First-principles data

Bi4Te3S3, sheet | DFT-LDA (remark: doubtful: it includes the strain energy of another functional's geometry) | energy of mixing from Bi2Te3 and Bi2S3 as such sheets 41.55 meV/atom